Experimentally, UO3 (Pm-3m) has a density of 6.7 g/cm³ (δ, cubic). Calculations on ReO3-type uranium trioxide with r2SCAN meta-GGA yield a volumetric mass density of 6.69 g/cm^3 and a cohesive energy of 6.72 eV/atom.
Calculations on cubic In3Rh2Sb (Pn-3m, cubic) with r2SCAN meta-GGA yield a volumetric mass density of 8.83 g/cm^3, an energy relative to competing phases of 17 meV per atom, a cohesive energy of 3.88 eV/atom and a DOS at the Fermi level of 0.35 per eV per atom.
Calculations on triclinic Cr5O12Si2 (P-1, triclinic) with r2SCAN+U+rVV10 yield a volumetric mass density of 4.22 g/cm^3 and an energy relative to competing phases of 46 meV per atom.
Calculations on HfPd5Sb2 (I4/mmm) with r2SCAN meta-GGA yield a volumetric mass density of 9.82 g/cm^3, an energy relative to competing phases of 61 meV per atom, a cohesive energy of 4.59 eV/atom and a DOS at the Fermi level of 0.30 per eV per atom.
Calculations on AcRhGe3 (Pm-3n) with r2SCAN meta-GGA yield a volumetric mass density of 8.90 g/cm^3, a cohesive energy of 4.72 eV/atom and a DOS at the Fermi level of 0.415 per eV per atom.
Calculations on rhombohedral Ce2I2Te (R-3m, rhombohedral) with r2SCAN+rVV10 yield a volumetric mass density of 5.84 g/cm^3, an energy relative to competing phases of -2 meV per atom, a cohesive energy of 4.43 eV/atom and a DOS at the Fermi level of 0.88 per eV per atom.
With r2SCAN meta-GGA, we obtain for monoclinic O4ThZr (P2/c, monoclinic) a volumetric mass density of 7.87 g/cm^3, an energy relative to competing phases of 40 meV per atom and a cohesive energy of 7.76 eV/atom.
Calculations on CsGaSe2-mC16 (C2/c, monoclinic) with r2SCAN+rVV10 yield a volumetric mass density of 4.50 g/cm^3, an energy relative to competing phases of 24 meV per atom and a cohesive energy of 3.46 eV/atom.
With r2SCAN meta-GGA, we obtain for monoclinic CoNi3Pt2 (Pm, monoclinic) a volumetric mass density of 13.86 g/cm^3, an energy relative to competing phases of 38 meV per atom, a cohesive energy of 5.08 eV/atom and a DOS at the Fermi level of 0.78 per eV per atom.
Calculations on triclinic Al2Ca2Cd15O32Si6 (P-1, triclinic) with r2SCAN meta-GGA yield a volumetric mass density of 5.49 g/cm^3 and a cohesive energy of 4.72 eV/atom.
With r2SCAN+rVV10, we obtain for tetragonal BaBiHf (I4/mmm, tetragonal) a volumetric mass density of 7.99 g/cm^3, an energy relative to competing phases of 259 meV per atom, a cohesive energy of 4.32 eV/atom and a DOS at the Fermi level of 0.68 per eV per atom.
Calculations on Bi2OSe2 (P4/nmm) with r2SCAN+rVV10 yield a volumetric mass density of 8.24 g/cm^3, an energy relative to competing phases of 32 meV per atom and a cohesive energy of 3.41 eV/atom.
Calculations on KAg2Au3 (Cmmm) with DFT-LDA yield a volumetric mass density of 11.67 g/cm^3 and a DOS at the Fermi level of 0.22 per eV per atom.
As measured, Au (Fm-3m) has a cohesive energy of 3.82 eV per atom (298 K). As measured, Au (fc cubic, Fm-3m) has a density of 19.3 g/cm³ (293 K). With r2SCAN+rVV10, we obtain for Au (R-3c) a volumetric mass density of 18.33 g/cm^3, an energy relative to competing phases of 54 meV per atom, a cohesive energy of 3.76 eV/atom and a DOS at the Fermi level of 0.26 per eV per atom.
Calculations on rhombohedral NO4Sc4 (R-3m, rhombohedral) with r2SCAN meta-GGA yield a volumetric mass density of 4.24 g/cm^3, an energy relative to competing phases of 103 meV per atom, a cohesive energy of 6.86 eV/atom and a DOS at the Fermi level of 0.14 per eV per atom.
With rev-vdW-DF2, we obtain for monoclinic PaS4Sc (C2/m, monoclinic) a volumetric mass density of 4.51 g/cm^3 and an energy relative to competing phases of 64 meV per atom.